WC run on InNi3Sn2 (P6/mmm) finished: electronic density of states near the Fermi level (within about 0.2 eV) = 0.359 states/eV per atom
MACE-MPA-0 (machine-learned potential) run on MoN5Ti4 (I4/mmm) finished: G_H = 131.0 GPa, VRH-averaged elastic modulus E = 339.1 GPa, elastic tensor component C11 = 461.4 GPa, elastic tensor component C12 = 254.7 GPa, elastic tensor component C13 = 135.6 GPa, elastic tensor component C33 = 501.8 GPa
DFT-HSE06 run on Al2As7B3Ga2 (R3m), at a pressure of 5 GPa finished: computed lowest direct bandgap = 1.010 eV
revTPSS run on AlLiScSn (Pmmm) finished: electronic density of states near the Fermi level (within about 0.2 eV) = 0.304 states/eV per atom, mean carrier speed at the Fermi energy = 6.632 10⁵ m/s